[r²SCAN + T-matrix and Boltzmann transport] 3C-SiC (F-43m), Cl on C's site, charge +1, no free-carrier scattering, 1e20 defects/cm³ (remark: this method missed its lab check on dopants that give free carriers; the defect's scattering is probably a little low; may not be converged in the phonon mesh): κL reduction at 300 K = 53 %, increase in thermal resistivity at 300 K = 2.3 m K/kW
[RPBE ΔSCF on r²SCAN+rVV10 geometries] Ru(0001), with a quarter layer of O in hcp hollows (2×2), N atom (in H3N2; bonded to H and N, and to 2 Ru of the surface) of the adsorbed product of the step N2H4 → NHNH2* + H* (N2H4 dissociates at a bond to H), coverage 0.99 per nm² (remark: the product may have lower forms): N 1s core-level binding energy (CLBE, Fermi-level reference, aligned to one measured peak) = 399.38 eV
[HSE06 on r²SCAN geometries] AlAs (aluminum arsenide) (F-43m), coherent (111) twin boundary, rotational twin, out-of-plane strain of −3%, with the work done against the resulting stress, held constant, included, one boundary per 35 Å (remark: not checked against measurements): theoretical energy gap Eg of the pristine crystal (no fault) = 1.830 eV
[HSE06 ΔSCF on r²SCAN+rVV10 geometries] (-111)-oriented monoclinic ZrO₂ after surface hydroxylation (4.5 × 10¹⁴ OH/cm² in bridging sites), C atom (bonded to 3 F and C; one of 2 alike) of intact adsorbed hexafluoroacetylacetone (enol), coverage = 0.75/nm2 (remark: its lab check passed, but had no case like this; at best metastable, as a reacted form is lower; a bond of the surface opens): C 1s binding energy (referenced to the vacuum level of the adsorbate-free surface, calibrated to one measured line) = 297.13 eV
[LAK on r²SCAN geometries] a-In–Ga–Zn–O with cation ratio In:Ga:Zn = 10:1:1, Ga atom (neighbours O at 1.80, 1.83 and 1.84 Å; nearest metal Ga at 3.06 Å; 1.93 Å from the defect) with the most spin in its sphere at an O vacancy (charge +1; the missing O was bonded to 2 Ga and 1 Zn; nearest metals Ga at 1.8 Å, Ga at 1.9 Å, Zn at 2.1 Å, Ga at 3.2 Å and In at 3.5 Å) (remark: not checked against measurements; a learned potential made the glass; it may ionize in a larger cell; the isotropic part lacks core polarization; this form is never the stable one in HSE06): isotropic hyperfine parameter for ⁶⁹Ga = 710 MHz, smallest-magnitude principal value of the ⁶⁹Ga hyperfine tensor = 664 MHz, principal value of A(⁶⁹Ga) with the second-largest magnitude = 667 MHz, principal value of A(⁶⁹Ga) with the largest magnitude = 801 MHz
[DFT (PBEsol)] tetragonal (P42/nmc) Hf0.5Zr0.5O2 with Ti on 18.8% of the cation sites, stress-free, one quasi-random Hf13Zr13Ti6O64 cell (remark: not checked against measurements; the tetragonal cell is distorted, and is tetragonal only on average; the cell is held, and may deform if free): mean optical dielectric constant = 5.60
[DFT (PBEsol)] Co (P63/mmc), randomly placed interstitial C atoms, 12.0 per 100 lattice sites, begun with parallel moments: crystal density = 9.04 g cm⁻³, volume dilatation referred to a perfect lattice of as many sites (uncertain by no less than 0.5 percentage points) = 7.3 %
[detailed balance with unit sticking on optB88-vdW//rev-vdW-DF2] SiH3Br adsorbed on Si-terminated ZrSi2(021) (axes c < a < b) (remark: the same calculation in rev-vdW-DF2 missed its lab check on binding energies): log10(k_des/s⁻¹) at 200 °C = 10.8, log10(k_des/s⁻¹) at 300 °C = 11.6, log10(k_des/s⁻¹) at 400 °C = 12.2
[HSE06 + one-dimensional multiphonon theory] alpha-alumina, Oᵢ center, spin state with total moment 1 μB for defect charge +1 and 0 μB for defect charge 0 (remark: the carrier changes its orbital on the way; from an extrapolated curve; near or past the s-wave limit, so it only shows fast capture; depends on where the coupling is taken; such values missed their lab check badly, and real capture can be far faster): σp (direct multiphonon, 300 K, q = 0) = 4.4e-14 cm², σp (direct multiphonon, 150 K, q = 0) = 6.2e-14 cm², σp (direct multiphonon, 450 K, q = 0) = 3.6e-14 cm², nonradiative hole capture coefficient at 300 K, direct multiphonon emission, for a centre initially in charge state 0 = 3.5e-07 cm³/s, Ea of the hole-capture cross-section σp(T) around 300 K (initial charge state q = 0) = -0.01 eV
[DFT (r2SCAN)] a-In–Ga–Zn–O with cation ratio In:Ga:Zn = 1:3:6, O atom (bonded to 2 Ga and 1 Zn at 1.86 to 2.05 Å), undefected host, quenched structure no. 3 (remark: such values missed their lab check; a learned potential made the glass): ¹⁷O NMR quadrupolar coupling parameter C_Q = -4.92 MHz, asymmetry ηQ of the quadrupole coupling tensor = 0.86
[binary-encounter-Bethe (BEB) theory on Hartree-Fock orbitals with an ωB97M-V threshold] gaseous SiBr(NMe2), name: bromo(dimethylamido)silicon (remark: not checked against measurements): total EI cross section (10 eV) = 0.249 Å², total EI cross section (12 eV) = 1.08 Å², total EI cross section (15 eV) = 2.90 Å², total EI cross section (20 eV) = 6.23 Å², total EI cross section (30 eV) = 10.8 Å², total EI cross section (50 eV) = 14.2 Å²
[HSE06 on r²SCAN+rVV10 geometries] Pca21 Y:ZrO₂ (6.25% Y on the cation sublattice, 1.56% compensating V_O on the O sublattice, dopants filling adjacent (001) cation planes in sequence), relaxed lattice, Zr₃₀Y₂O₆₃ simulation cell (remark: not checked against measurements): theoretical bandgap energy (counting any defect levels) = 5.16 eV
[r²SCAN+rVV10 on rescaled rev-vdW-DF2 geometries] NiAl(110) slab with one Sc atom substituted at the Ni site 2.1 Å below its Al/Ni-terminated surface (remark: the same calculation in rev-vdW-DF2 missed its lab check on pure metals): reaction energy for substituting Sc for Ni, consuming solid Sc and forming ferromagnetic solid Ni = 1.63 eV, segregation energy relative to the equivalent site 4.2 Å below the surface (negative if this site is favored) = -0.52 eV
[DFT (r2SCAN)] Au (gold) (Fm-3m), unsupported (111) film with a thickness of 3.1 nm, made, decomposed using atomic-sphere projections, conduction along [10-1] at 300 K, film of 13 atomic planes: relative contribution of atomic layer 7 from the top to the ballistic conductance = 7.7 %
[HSE06 on r²SCAN+rVV10 geometries] polar o-phase (Pca21) HfO₂ (010) film with 6 layers of metal ions and vacuum on both sides, P ∥ c, 2 HCl(ads) per face, 26 Å² cell (remark: not checked against measurements; sensitive to the arrangement of H; the k-mesh can miss a band edge): ionization energy averaged over both surfaces = 8.61 eV, mean electron affinity of the two faces = 3.41 eV, theoretical bandgap energy (counting any surface states) = 5.20 eV
[DFT (r2SCAN)] InP (indium phosphide) (F-43m), pure shear stress on the (111) plane in the [-1-12] direction: interatomic distance of the most elongated In-P neighbor pair at 0% applied shear strain = 2.558 Å, interatomic distance of the most elongated In-P neighbor pair at 1.4% applied shear strain = 2.558 Å, interatomic distance of the most elongated In-P neighbor pair at 3.5% applied shear strain = 2.558 Å, interatomic distance of the most elongated In-P neighbor pair at 7% applied shear strain = 2.562 Å, interatomic distance of the most elongated In-P neighbor pair at 10.5% applied shear strain = 2.568 Å, interatomic distance of the most elongated In-P neighbor pair at 14% applied shear strain = 2.578 Å
[rev-vdW-DF2] the reaction Ir(MeCp)(chd)* + O* → Ir(cyclo[C(CH2)CHCHCHCH])(chd)* + OH* on Ir(211), chd: 1,3-cyclohexadiene (remark: this method missed its lab check): reaction barrier referenced to the separately adsorbed reactants = 2.18 eV
[rev-vdW-DF2//r²SCAN+rVV10] amorphous SiO2 with 4.1 OH per nm², reaction O-H* + MoO2Br2 → O-MoOBr2(OH)*, 1.45 nm² cell (remark: not checked against measurements; one patch of a glass that a learned potential made; the slab has a lower form): ΔEr for forming the adsorbed products from the non-interacting reactants = -0.25 eV
[RPBE] Zr surface vacancy on P6/mmm Zr₄Al₃(10-11) with Al/Zr termination, terminating atoms displaced, lowest energy found at the periodicity of the truncated bulk (remark: the same calculation in r2SCAN missed its lab check on pure metals' adatoms; a lower path may exist; may include the magnetism of the slab's underside; uses lower magnetic states in which it wasn't relaxed): migration energy barrier transverse to [010] = 1.93 eV, sum of formation and migration energies for diffusion across [010], stoichiometric composition at 300 °C = 2.62 eV
[ωB97M-V/SMD//B3LYP-D4 with no outer waters] dication [Cu(CH₅N)(H₂O)₅]²⁺ in water, octahedral, doublet, ligand bound by 1 amine N; ligand, in any protonation state: methylamine: E_HOMO = -10.697 eV, E_LUMO (possibly a diffuse state) = -0.846 eV, continuum solvation energy = -884.0 kJ mol⁻¹, dipole moment μ about the centre of mass = 4.36 D
[r²SCAN+rVV10] tetragonal P42/nmc phase of ZrO₂ with La (3.12% of cation sites) and Gd (3.12% of cation sites), charge-balanced by vacancies on 1.56% of the O sublattice, zero external stress, random alloy modelled by one Zr₃₀LaGdO₆₃ SQS: volume per cation = 34.04 Å^3
[LAK on r²SCAN geometries] a-In–Ga–Zn–O with cation ratio In:Ga:Zn = 4:1:1, In atom (bonded to 6 O; 3.75 Å from the defect) at an O vacancy holding one H (charge -1; as H on metal; the missing O was bonded to 3 In and 1 Zn; nearest metals Zn at 1.6 Å, In at 2.1 Å, In at 2.2 Å, In at 3.6 Å and In at 3.7 Å) (remark: such values missed their lab check, which had only other elements; a learned potential made the glass; it may ionize in a larger cell; metals trap two of the electrons, and in HSE06 such forms are almost never as stable as charge +1; includes a lasting rearrangement of the glass): QCC C_Q for In-115 = 179 MHz
[LAK on r²SCAN geometries] low-density amorphous InGaZnO₄ (5.24 g/cm³), O atom (bonded to 2 In and 2 Zn at 1.95 to 2.18 Å), undefected host, quenched structure no. 6 (remark: such values missed their lab check; a learned potential made the glass): ¹⁷O NMR quadrupolar coupling parameter C_Q = 2.64 MHz
[B2GP-PLYP-D3(BJ)//ωB97X-D3(BJ)] gas-phase dissociative ionization e⁻ + Htfac → CF3C(OH)CHC(O)CH2 + H⁺ + 2 e⁻, parent molecule: trifluoroacetylacetone (enol) (remark: this method's mean absolute error is over its lab check's limit): thermodynamic energy threshold E_thr at 0 K = 17.59 eV
[LAK] Ru3Al2B2 (Cmmm), r2SCAN structure, axes c < a < b: a-axis ρ₀λ figure of merit in the constant-mean-free-path approximation = 13.7 ×10⁻¹⁶ Ω m², ρλ along the b axis at constant λ = 23.6 ×10⁻¹⁶ Ω m², product of bulk resistivity and electron mean free path for current along c, with constant mean free path = 11.7 ×10⁻¹⁶ Ω m², resistivity-mean free path product ρλ in the constant-λ approximation (from the orientationally averaged conductivity) = 14.9 ×10⁻¹⁶ Ω m²
[PBEsol ΔSCF on r²SCAN geometries] diamond cubic silicon, S(Si)–Al(Si) complex, charge +1, atom: Si with 3 Si at 2.35 to 2.37 Å and 1 S at 2.39 Å, 2.4 Å from the defect (remark: such values missed their lab check; one k-point can split like atoms by about 0.3 eV; the frozen core may make Si's shifts 10 to 20% too large; less sure, as charge may have moved towards the hole): Si 2p core-electron binding energy shift (ΔCEBE) relative to the pristine lattice = 1.14 eV
[rev-vdW-DF2 on r²SCAN+rVV10 geometries] one argon atom on free-standing single-layer hexagonal BN containing a single boron vacancy, at its physisorption site: net spin magnetic moment μs = 1 Bohr magnetons, size of the largest atomic moment that opposes the main one (in its PAW sphere) = 0.38 μB, size of the largest atomic moment (in its PAW sphere) = 0.52 μB
[HSE06 on r²SCAN geometries] amorphous Ga-Zn mixed oxide with a molar Ga-to-Zn ratio of 1:5, Zn atom (bonded to 4 O; 3.85 Å from the defect) at an O vacancy holding one H (charge +1; as H on metal; the missing O was bonded to 4 Zn; nearest metals Zn at 1.7 Å, Zn at 2.1 Å, Zn at 2.7 Å, Zn at 2.7 Å and Ga at 3.2 Å) (remark: such values missed their lab check; a learned potential made the glass; the sign means little, as η is near 1): C_Q (e²qQ/h) of ⁶⁷Zn = -14.1 MHz
[optB88-vdW//rev-vdW-DF2] decomposition of adsorbed MoO(CH₃)Cl₃ to adsorbed MoOCl₃ and adsorbed CH₃ on the Mo(321) surface (remark: this method puts whole depositions too far uphill): surface reaction energy ΔE, each adsorbate in its own cell = -1.02 eV
[PBEsol ΔSCF on r²SCAN+rVV10 geometries] (0001) face of beta-Si₃N₄ bearing 6.0 NH₂ and 6.0 NH species per square nanometre, Cl atom (in Cl2H2NZr; bonded to Zr; accepting an H bond from N; Cl-Zr 2.56 Å) of the adsorbed product of the step N-ZrCl3* + NH3 → N-ZrCl2(NH2)* + HCl (earlier: ZrCl4 binds at N-H and loses Cl as HCl), coverage = 0.67/nm2 (remark: its lab check passed, but had no case like this; the product may have lower forms): Cl 2p3/2 binding energy (referenced to the vacuum level of the adsorbate-free surface, calibrated to one measured line) = 201.69 eV
[CCSD(T)//ωB97X-D3(BJ)] gaseous YCl3(PH3), name: trichloro(phosphine)yttrium (remark: not checked against measurements): vertical ionisation energy (VIE) = 11.14 eV, AIE = 9.89 eV, vertical electron affinity EA_v = 0.29 eV, adiabatic electron affinity EA_ad = 0.94 eV, VDE (anion) = 1.37 eV
[r²SCAN-D4//ωB97X-D3(BJ)] ion-pair production in the gas phase (e + Cr(PF₃)₃ → Cr(PF₃)₂⁺ + PF₃⁻ + e) (remark: not checked against measurements; a ground state's spin is unsure): thermodynamic energy threshold E_thr at 0 K = 7.26 eV